{"formula": "zinc telluride (110) (F-43m)/hafnium trisulfide (001) (P2_1/m)", "xc": "r2SCAN+rVV10", "work of separation [J/m²]": 0.217, "shortest distance across [Å]": 3.72, "interface dipole [eV]": 0.0479}
{"formula": "RbLaSe2(10-14) (R-3m)/germanium(100) (Fd-3m)", "xc": "r2SCAN+rVV10", "work of separation [J/m²]": 0.763, "shortest distance across [Å]": 2.54, "interface dipole [eV]": -1.42}
{"formula": "cesium(100) (Im-3m)/lithium(100) (Im-3m)", "xc": "r2SCAN+rVV10", "work of separation [J/m²]": 0.306, "shortest distance across [Å]": 3.58, "contact potential [eV]": -1.00}
{"formula": "boron nitride (110) (F-43m)/hafnium oxide (011) (Pbca) interface, fit 2", "xc": "r2SCAN+rVV10 with HSE06 band edges", "valence offset (film less substrate) [eV]": 0.867, "conduction offset (film less substrate) [eV]": 0.650}
{"formula": "dinickel germanide–InGaAs2(001) interface", "xc": "DFT (r2SCAN)", "interface energy [J/m²]": 0.766}
{"formula": "barium selenide (100) (Fm-3m)/silica(01-11) (P3_221) interface", "xc": "r2SCAN+rVV10 with HSE06 band edges", "valence offset (film less substrate) [eV]": 3.19, "conduction offset (film less substrate) [eV]": -2.01}
{"formula": "titanium aluminide–aluminum phosphide (110) interface", "xc": "DFT (r2SCAN)", "interface energy [J/m²]": 0.0718}
{"formula": "zirconia(001) (P4_2/nmc)/BaCu2O2(001) (I4_1/amd)", "xc": "r2SCAN+rVV10", "work of separation [J/m²]": 0.719, "shortest distance across [Å]": 1.82, "interface dipole [eV]": 0.161}
{"formula": "P-4m2 InGaP2(112) [zincblende (110)] on Pnma PbBr2(100)", "xc": "r2SCAN+rVV10", "work of separation [J/m²]": 0.504, "shortest distance across [Å]": 2.64, "interface dipole [eV]": -0.233}
{"formula": "Cu6Sn5(100) (C2/c)/hafnium oxide (100) (P4_2/nmc), fit 2", "xc": "r2SCAN+rVV10", "shortest distance across [Å]": 2.11, "interface dipole [eV]": 1.39}
{"formula": "P63/mmc Nb2AlC(0001) on Pnma Sb2Se3(101)", "xc": "r2SCAN+rVV10", "remark": "this method failed a lab check: work of separation", "work of separation [J/m²]": 3.07}
{"formula": "Cmcm BaCu4S3(011) on I4/mmm La2O2Te(103)", "xc": "r2SCAN+rVV10", "work of separation [J/m²]": 1.08, "shortest distance across [Å]": 2.54, "interface dipole [eV]": 0.854}